First-principles data

Calculations on CoF2 (Pa-3) (temperature: 300) with r2SCAN meta-GGA yield a 4ph scattering rate Γ_4ph normalised by the total rate for heat-carrying modes at 300 K (BTE with r2SCAN force constants) of 6.8 % and a κ-weighted median phonon MFP (r2SCAN, BTE, 300 K) of 11.7 nm.
Calculations on In11S16 (C2/m) with DFT (PBEsol) yield a D_calc of 4.66 g/cm³, an energy above the convex hull of competing phases of -3 meV/atom and an electronic DOS g(E_F) of 0.07 per eV per atom.
Calculations on ScSbS3 (P21/m) with r2SCAN+rVV10 yield an E_f of -1.2 eV per atom.
With r2SCAN meta-GGA, we obtain for a (0 0 1) slab of orthorhombic Co2Si a surface energy per unit area of 2.2 J m-2.
With r2SCAN meta-GGA, we obtain for the (01-12) surface of Hf3MoAl2 (P-3m1) a surface energy per unit area of 2.1 J m-2.
Calculations on TaOBr3 (P42/mnm) with DD-RSH-CAM with spin-orbit coupling yield a computed E_g^dir − E_g (DD-RSH-CAM) of 0.00 eV.
Calculations on Nb2MoSb3Te4 (I-42m) with r2SCAN+rVV10 yield a magnetic moment of 0.0 μ_B/atom.
Calculations on BaCsSb (P63/mmc) (temperature: 300) with r2SCAN meta-GGA yield a phonon thermal conductivity along the c axis at 300 K from r2SCAN Boltzmann transport calculations of 0.75 W/(m K).
Calculations on LiPbAt3 (P3m1) with r2SCAN+rVV10 yield a V/N of 41 Å³/atom.
With r2SCAN+rVV10, we obtain for ordered CdTe0.875Se0.125 (F-43m) a V/N of 34 Å³/atom.
With HSE06 hybrid DFT, we obtain for Al4Ga3AgTl2S12 (P1) a computed direct band gap of 2.93 eV.
With r2SCAN+U, we obtain for a (1 1 2) slab of Ta7Cu6LuO22 (C2) a surface energy per unit area of 1.3 J m-2.